Q: What does PBEsol at r²SCAN's lattice give for N replacing O (N(O)) in cubic yttrium oxide (defect charge -1, C1 point symmetry)?
A: The average N–Y bond length over 4 bonds to the defect N is 2.235 Å.